r2SCAN meta-GGA predicts that La2MgCu2 (space group Cmmm) has a formation energy from the elements of -0.17 eV atom⁻¹.
r²SCAN+rVV10 gives LaCuBi2 (space group #139) a formation energy from the elements of -0.64 eV atom⁻¹.
r2SCAN meta-GGA predicts that PbHfO3 (space group #160) has a formation energy from the elements of -2.80 eV atom⁻¹.
r2SCAN meta-GGA predicts that Ca2Pd3PtAs3 (space group Imm2) has a formation energy from the elements of -0.88 eV atom⁻¹.
As measured, CaF2 (fluorite, Fm-3m) has a formation enthalpy of -1219.6 kJ/mol (298.15 K). r²SCAN+rVV10 predicts that cotunnite-type CaF2 has a formation energy from the elements of -4.26 eV atom⁻¹.
r²SCAN+rVV10 gives K2HBr5 (space group #10) a formation energy from the elements of -1.06 eV atom⁻¹.
r²SCAN+rVV10 gives Ca3GeSe4 (space group Pmn21) a formation energy from the elements of -1.80 eV atom⁻¹.
GGA-PBEsol gives AcNiSi3 (space group #119) a formation energy from the elements of -0.50 eV atom⁻¹.
r2SCAN meta-GGA predicts that Fe5Co4Si3 (space group #156) has a formation energy from the elements of -0.36 eV atom⁻¹.
GGA-PBEsol predicts that Ba2Nb2O7 (space group #46) has a formation energy from the elements of -2.94 eV atom⁻¹.
r2SCAN meta-GGA predicts that LiGa3 (space group #139) (no spin) has a formation energy from the elements of -0.15 eV atom⁻¹.
HSE06 hybrid DFT predicts that CuAsTe2 (space group #8) has a formation energy from the elements of 0.01 eV atom⁻¹.
r²SCAN+rVV10 predicts that TaOI2 (space group #51) has a formation energy from the elements of -1.47 eV atom⁻¹.
r²SCAN+D4 predicts that 2H-LiNbS2 (space group #194) has a formation energy from the elements of -1.53 eV atom⁻¹.
r²SCAN+rVV10 gives HgGeSe3 (space group #21) a formation energy from the elements of -0.26 eV atom⁻¹.
r2SCAN meta-GGA gives HoScO3 (space group #62) a formation energy from the elements of -3.89 eV atom⁻¹.